{"compound": "Co₁₂YB₆", "space_group": "R3̄m, rhombohedral", "method": "r2SCAN", "average volume per atom [Å³/atom]": 9.8}
{"compound": "Al₆CuRu₅", "space_group": "Immm, orthorhombic", "system": "(123) surface", "method": "RPBE", "WF [eV]": 4.59}
{"compound": "Al₂Li₃", "space_group": "R3̄m, rhombohedral", "method": "RPA on RPBE's orbitals, for r2SCAN's lowest face", "E_surf (RPA) [J m⁻²]": 0.73}
{"compound": "Ti₂CaBaO₆", "space_group": "Amm2, orthorhombic", "system": "(010) surface, slab: large", "method": "the study of adsorption in HSE06 (starting from r2SCAN's structures)", "H adsorption energy (HSE06) [eV]": 0.01}
{"compound": "Mg₂Sr₁₁Si₁₀", "space_group": "C2/m, monoclinic", "method": "r2SCAN", "formation energy [eV atom⁻¹]": -0.51}
{"compound": "Cr₅ZrP₃", "space_group": "P2₁/m, monoclinic", "system": "(212̄) surface", "method": "r2SCAN", "WF [eV]": 4.32}
{"compound": "Nb₃₁SrN₃₂", "space_group": "Pm3̄m, cubic", "method": "r2SCAN", "mass per unit volume [g/cm³]": 8.15, "decomposition energy (negative if stable) [meV/atom]": 254, "energy of cohesion [eV atom⁻¹]": 6.61, "electronic DOS g(E_F) [per eV per atom]": 0.48}
{"compound": "InCo₂Tb₂", "space_group": "Cmmm, orthorhombic", "system": "(111) surface", "method": "r2SCAN", "WF [eV]": 3.78}
{"compound": "V₇TiY₈O₃₂", "space_group": "I4̄, tetragonal", "method": "B3LYP", "computed band gap [eV]": 0.69}
{"compound": "MoBi₇Sb₂₄S₄₈", "space_group": "Cm, monoclinic", "method": "r2SCAN+rVV10", "remark": "the magnetic order is undecided", "net magnetic moment μ [Bohr magnetons per atom]": 0.04}
{"compound": "GaY₆Te₂S₃", "space_group": "C2/m, monoclinic", "system": "(101̄) surface", "method": "r2SCAN+rVV10", "γ_surf [J m⁻²]": 0.77}
{"compound": "TaS₃", "space_group": "C2/m, monoclinic", "method": "r2SCAN", "formation energy [eV atom⁻¹]": -0.95}
{"compound": "Zn₂BaO₃", "space_group": "Immm, orthorhombic", "method": "HSE06", "smallest HSE06 direct gap between the first and second conduction bands near the band edge (up to 5 eV) [eV]": 2.08}
{"compound": "Hf4Co2In3Ga2", "space_group": "C2/m", "method": "r2SCAN", "average volume per atom [Å³/atom]": 18.5}
{"compound": "BeIr₂Dy₂", "space_group": "C2/c, monoclinic", "method": "r2SCAN", "bulk elastic modulus [GPa]": 127}
{"compound": "TiLa₂O₅", "space_group": "Pnma, orthorhombic", "method": "HSEsol", "formation energy [eV atom⁻¹]": -3.61}
{"compound": "Y3SnTe2", "space_group": "C2/c", "method": "HSE06", "computed band gap [eV]": 0.00}
{"compound": "PbFCl-type SrIF", "method": "HSE06", "computed band gap [eV]": 5.53}
{"compound": "InAsO3", "space_group": "Pnma", "system": "(001) surface", "method": "band alignment in G0W0 (on r2SCAN's bands)", "G0W0 ionization potential of the most stable surface [eV]": 7.21, "depth of the G0W0 conduction band minimum below the vacuum level at the most stable surface [eV]": 3.26}
{"compound": "Sn₂Ba₃O₇", "space_group": "I4/mmm, tetragonal", "method": "an optimally tuned hybrid (PBE-based, with a spin-orbit correction)", "computed lowest direct band gap minus fundamental band gap from the optimally tuned hybrid [eV]": 0.26}
{"compound": "Zr₅BN₄", "space_group": "I4/m, tetragonal", "system": "dilute Ru solute", "method": "r2SCAN", "ruthenium heat of solution [eV]": 3.00, "Ru solution enthalpy at saturation [eV]": 4.09, "Ru impurity relaxation volume Ω_rel [Å³]": 10.4}
{"compound": "ScMg₆LiO₈", "space_group": "Fm3̄m, cubic", "system": "(100) surface", "method": "r2SCAN", "γ_surf [J m⁻²]": 1.05}
{"compound": "ZrGeO4", "space_group": "P-421m", "method": "r2SCAN", "net magnetic moment μ [Bohr magnetons per atom]": 0.00}
{"compound": "TlIn3Se4", "space_group": "I422", "method": "r2SCAN", "shear modulus of elasticity [GPa]": 14, "modulus of elasticity [GPa]": 36}
{"compound": "RhGe₇Te₁₆", "space_group": "C2, monoclinic", "method": "r2SCAN+rVV10", "average volume per atom [Å³/atom]": 32.2}
{"compound": "W₂FeNaO₈", "space_group": "P2/c, monoclinic", "method": "r2SCAN+U", "average volume per atom [Å³/atom]": 11.8}
{"compound": "PrAsTe", "space_group": "Pnma, orthorhombic", "method": "r2SCAN+rVV10", "formation energy [eV atom⁻¹]": -1.45}
{"compound": "Sc₇As₃", "space_group": "I4/mcm, tetragonal", "method": "r2SCAN", "bulk elastic modulus [GPa]": 83}
{"compound": "Ca₇AgO₁₆", "space_group": "P1, triclinic", "system": "(011̄) surface", "method": "r2SCAN", "remark": "may be polar", "γ_surf [J m⁻²]": 0.67}
{"compound": "CuBaSe₂", "space_group": "P4/nmm, tetragonal", "method": "r2SCAN+rVV10", "mass per unit volume [g/cm³]": 5.94, "decomposition energy (negative if stable) [meV/atom]": -28, "energy of cohesion [eV atom⁻¹]": 4.26, "electronic DOS g(E_F) [per eV per atom]": 0.33}
{"compound": "Ga₃Co₈Mn₄Si", "space_group": "Pm3̄m, cubic", "method": "r2SCAN", "shear modulus of elasticity [GPa]": 112, "modulus of elasticity [GPa]": 284}
{"compound": "ZrZn", "space_group": "Pm-3m", "method": "LDA", "computed band gap [eV]": 0.00}